Computed values

Crystal & Symmetry & Case & Method & Remark & Surface formation energy [J/m^2] \\
\hline
tetragonal Co4Fe(100) surface & I4/m & thickness t = 9.4 Å & PET-OMat-S (machine-learned potential) & - & 2.4 \\
orthorhombic Ge2PbSr2(100) surface & Cmmm & thickness t = 6.0 Å & DFT-PBEsol & - & 0.8 \\
monoclinic SrTa2O6 (strontium metatantalate) & C2/m & (010) face, thickness t = 3.9 Å & hybrid DFT (HSE06) & - & 0.8 \\
cubic BCa2Rh6(111) surface & Fm-3m & thickness t = 9.3 Å & BEEF-vdW & doubtful: it includes the strain energy of another functional's geometry & 1.4 \\
tetragonal OSeZn2(110) surface & I-42d & thickness t = 5.4 Å & PBEsol+D3(BJ) & doubtful: it includes the strain energy of another functional's geometry & 1.0 \\
InAlAsSb & R3m & (11-20) surface, 10.8 Å film & SevenNet-0+D3(BJ) (machine-learned potential) & - & 0.6 \\
Mg3Y3Pd2Au & P-62m & (10-10) surface, 12.9 Å film & PET-MAD-S 1.6 (machine-learned potential) & - & 1.2 \\
tetragonal Fe2NiPd(100) surface & I4/mmm & thickness t = 5.4 Å & DFT-PBEsol & - & 2.5 \\